Simulation summary

PBEsol gives MnCrB8 (P2/m, #10) a density of states within about 0.2 eV of the Fermi energy of 0.230 states/eV per atom, a spin polarization near EF of 33.59 % and a largest atomic spin magnetic moment of 0.502 μB. PBEsol gives SiC (P3m1, #156) a calculated E_gap of 0.60 eV. As measured, SiC (6H, P63mc) has a band gap of 2.9 eV (298 K). PBEsol predicts that HfMgO3 (R32, #155) has an isotropic shear modulus μ (Hill approximation) of 77.70 GPa, a VRH-averaged elastic modulus E of 201.7 GPa, a C11 of 286.7 GPa, a C12 of 132.0 GPa and a C13 of 101.6 GPa. LDA gives Mn2Fe3Ni3 (Pmm2) (remark: doubtful) a density of states within about 0.2 eV of the Fermi energy of 1.208 states/eV per atom, a spin polarization near EF of 10.09 % and a largest atomic spin magnetic moment of 2.153 μB. PBE predicts that MnCoFe2 (R3m, #160) (-1.5% biaxial strain in (0001), no Poisson relaxation) (remark: doubtful) has a ⟨dNN⟩ of 2.435 Å, a d_min(Mn–first shell) of 2.422 Å and a longest Mn–X distance (X = first-shell neighbor) of 2.479 Å. HSE06@PBE gives ordered ZnSe0.5Te0.5 (R3m, #160) a calculated E_gap of 1.42 eV. Measurements on ZnSe0.5Te0.5 (alloy, F-43m) find a band gap of 2.3 eV. r2SCAN gives α-HgS an electron band mass of 0.54 m₀. Measurements on HgS (β, F-43m) find an electron mass of 0.028 m_e. PBEsol gives RuPtPdNi (Pmmm) a formation energy of 0.13 eV per atom. MACE-MPA-0 (machine-learned potential) predicts that SnZrSrPbO6 (P4/mmm, #123) has a formation energy of -2.44 eV per atom. PBE gives Se (C2/m) (at 3 GPa) a calculated E_gap of 0.00 eV. Experiment gives Se (hexagonal, P3121) at ambient pressure a band gap of 1.74 eV (300 K). PBEsol predicts that ZnAsS (Pnma) has a mean atomic volume of 21.9 Å³ per atom. WC gives Al2Ag2Co (R-3m, #166) (antiferromagnetic order between adjacent (0001) planes) a net spin moment of 0.00 μ_B/atom. PBEsol predicts that rock-salt AgCl (Fm-3m, #225) ((110)-plane biaxial strain: +1.5%) has a calculated E_gap of 0.62 eV. In experiments on unstrained AgCl (Fm-3m), the band gap is 3.25 eV (0 K, indirect). r2SCAN predicts that Nb2TaSrO6 (Amm2, #38) ((100)-plane biaxial strain: -3%) has a mean atomic volume of 12.3 Å³ per atom. PBEsol predicts that Mg4As2Se (P-6m2) has a mean atomic volume of 27.1 Å³ per atom. PBEsol gives Ga4TiLa (P6/mmm, #191) (lattice fixed to that of SrTiGa4) a ⟨dNN⟩ of 2.654 Å and a mean distance between the lanthanum site and the 12 closest atoms of 3.345 Å. GFN1-xTB (tight binding) gives WS3 (P4/ncc, #130) (6 GPa) a mean atomic volume of 20.4 Å³ per atom. WC predicts that Nb2HfPb3O9 (Cmmm, #65) ((001)-plane biaxial strain: -1%) has a mean atomic volume of 13.4 Å³ per atom. HSEsol gives AlYO3 (Pm-3m, #221) (lattice fixed to that of LaAlO3) a calculated E_gap of 4.15 eV. LDA gives Ga4InN4Sb (R3m, #160) a formation energy of -0.36 eV per atom. WC predicts that B2 ZrRu (Pm-3m) (at 2 GPa) (remark: doubtful) has a Fermi-surface average of vF of 6.305 10⁵ m/s. PBEsol gives BiTh2O2I (P4mm, #99) a formation energy of -2.42 eV per atom. PBE+D3(BJ) gives VWN2Se2 (P4/mmm) (-3% biaxial strain in the (001) plane) a mean atomic volume of 13.4 Å³ per atom. PET-OMat-S (machine-learned potential) gives ordered Zr0.5Ti0.5Nb2N3 (C2, #5) (3 GPa) a mean atomic volume of 10.9 Å³ per atom. PBEsol predicts that Hf2YLaO7 (Imma, #74) ((100)-plane biaxial strain: -0.5%) (remark: doubtful) has a reciprocal of the direction-averaged inverse hole effective mass of 0.750 m₀. MACE-MPA-0 (machine-learned potential) predicts that WTi3Zr3N7 (Cm, #8) has a K0 of 241 GPa. PBE+U gives Mo2WSe9 (P-3m1) a mean atomic volume of 30.3 Å³ per atom. PBE+D3(BJ) gives SnSSe (Cm, #8) ([010] axis strained uniaxially by -2%) a longest Sn–X distance (X = first-shell neighbor) of 2.722 Å. PBE+D3(BJ) predicts that ordered Sb2Se0.5Te2.5 (R-3m, #166) (-2.25% biaxial strain in (001), no Poisson relaxation) has a ⟨dNN⟩ of 2.982 Å, a d_min(Te–first shell) of 2.968 Å and a longest Te–X distance (X = first-shell neighbor) of 3.111 Å. r2SCAN gives ordered Ba1.5Sr0.5ZrNbO6 (I4mm, #107) a density of states within about 0.4 eV of the Fermi energy of 0.200 states/eV per atom. rigid-ion Morse (force field) predicts that cubic ZrBaO3 (Pm-3m, #221) (initial structure: P4mm) has a K0 of 180 GPa. PBEsol predicts that Na2CdSnSe4 (I-42m) has a reciprocal of the direction-averaged inverse hole effective mass of 0.633 m₀.